1. tetragonal TiIr4Al5 (space group P4/mmm): DFT-PBEsol lowest zone-center optical phonon frequency (negative if imaginary) 62.09 cm-1
2. CsAgSnCl6 (space group P312), +4.5% shear strain between [11-20] and [1-100]: DFT-PBEsol lowest zone-center optical phonon frequency (negative if imaginary) 21.35 cm-1, one-third of the trace of the high-frequency dielectric tensor 2.862, orientationally averaged refractive index in the long-wavelength limit 1.692
3. orthorhombic Ta2V3 (space group Fmmm): DFT-HSE06 lowest zone-center optical phonon frequency (negative if imaginary) 47.89 cm-1
4. trigonal MgLuPt2Al2 (space group P-3m1): DFT-PBEsol lowest zone-center optical phonon frequency (negative if imaginary) 79.22 cm-1
5. hexagonal Nb4Au3 (space group P6/mmm), on the lattice of Nb4Cu3: MACE-MPA-0 (machine-learned potential) lowest zone-center optical phonon frequency (negative if imaginary) -25.16 cm-1
6. orthorhombic GaAl2P2N (space group Imm2): PET-OMat-S (machine-learned potential) lowest zone-center optical phonon frequency (negative if imaginary) 110.7 cm-1
7. TeO3 (space group R-3c), at 4 GPa: DFT-PBEsol lowest zone-center optical phonon frequency (negative if imaginary) 200.5 cm-1, average lattice thermal conductivity at room temperature 56.25 W/mK, κL (⊥ c, 300 K) 47.88 W/mK, κL along the c axis at room temperature 72.98 W/mK, isotropic average of the lattice thermal conductivity tensor at room temperature in the absence of isotopic disorder 58.30 W/mK
8. 6H-silicon carbide (space group P63mc), +1% biaxial strain in the (10-10) plane: DFT-PBEsol lowest zone-center optical phonon frequency (negative if imaginary) 138.2 cm-1, one-third of the trace of the high-frequency dielectric tensor 7.231, orientationally averaged refractive index in the long-wavelength limit 2.689 [experiment: unstrained SiC (6H, P63mc): electronic permittivity = 6.7 (300 K), refractive index = 2.6894 (at 498 nm)]
9. tetragonal LiTl4F5 (space group I4/m): DFT-PBEsol lowest zone-center optical phonon frequency (negative if imaginary) 39.68 cm-1, one-third of the trace of the high-frequency dielectric tensor 4.673, orientationally averaged refractive index in the long-wavelength limit 2.162
10. TaNb2S6H3 (space group Cm): rVV10 lowest zone-center optical phonon frequency (negative if imaginary) 136.1 cm-1
11. MoPt3 (space group Pmmn), +0.8% biaxial strain in the (100) plane: MEAM (force field) lowest zone-center optical phonon frequency (negative if imaginary) 63.05 cm-1
12. orthorhombic B4P2AsSb (space group Pmm2), at 10 GPa: DFT-r2SCAN lowest zone-center optical phonon frequency (negative if imaginary) 142.4 cm-1, average lattice thermal conductivity at room temperature 240.7 W/mK, isotropic average of the lattice thermal conductivity tensor at room temperature in the absence of isotopic disorder 294.5 W/mK
13. tetragonal ScPd5P (space group P4/mmm): DFT-HSE06 lowest zone-center optical phonon frequency (negative if imaginary) 89.52 cm-1
14. HfNb2Se5Te (space group Cm): rVV10 lowest zone-center optical phonon frequency (negative if imaginary) 47.16 cm-1
15. SrPtSn2Si (space group I4mm), on the lattice of BaPtSn2Si: DFT-HSE06 lowest zone-center optical phonon frequency (negative if imaginary) 79.93 cm-1
16. rhombohedral ordered Cd0.2Zn0.8Se (space group R3m): DFT-PBEsol lowest zone-center optical phonon frequency (negative if imaginary) 30.32 cm-1
17. trigonal SrSc2HfO6 (space group P-3m1): PET-OMat-S (machine-learned potential) lowest zone-center optical phonon frequency (negative if imaginary) 63.09 cm-1, average lattice thermal conductivity at room temperature 3.372 W/mK, κL (⊥ c, 300 K) 3.949 W/mK, κL along the c axis at room temperature 2.219 W/mK, isotropic average of the lattice thermal conductivity tensor at room temperature in the absence of isotopic disorder 3.376 W/mK
18. Lu2Se3 (space group R-3c): DFT-PBEsol lowest zone-center optical phonon frequency (negative if imaginary) 51.17 cm-1, average lattice thermal conductivity at room temperature 2.786 W/mK, κL (⊥ c, 300 K) 2.440 W/mK, κL along the c axis at room temperature 3.480 W/mK, isotropic average of the lattice thermal conductivity tensor at room temperature in the absence of isotopic disorder 2.801 W/mK
19. tetragonal ordered Si0.25Ge0.75O2 (space group P-4), +2.4% biaxial strain in the (001) plane, other dimensions held: DFT-r2SCAN lowest zone-center optical phonon frequency (negative if imaginary) 40.44 cm-1
20. orthorhombic Ca2Fe4B4ON (space group Cmmm): DFT-PBEsol lowest zone-center optical phonon frequency (negative if imaginary) 156.5 cm-1
21. Sc2ZnAl (space group P4/mmm), +2% biaxial strain in the (110) plane: DFT-r2SCAN lowest zone-center optical phonon frequency (negative if imaginary) 146.1 cm-1
22. AsTe3 (space group P4/mmm): PET-MAD-S 1.6 (machine-learned potential) lowest zone-center optical phonon frequency (negative if imaginary) -51.08 cm-1
23. orthorhombic CaLaSi2 (space group Cmcm): DFT-PBEsol lowest zone-center optical phonon frequency (negative if imaginary) 106.0 cm-1, EPC constant λ 0.321, mean free path le of conduction electrons at room temperature 5.857 nm
24. monoclinic PbSiGe2 (space group C2/m): DFT-r2SCAN lowest zone-center optical phonon frequency (negative if imaginary) 33.90 cm-1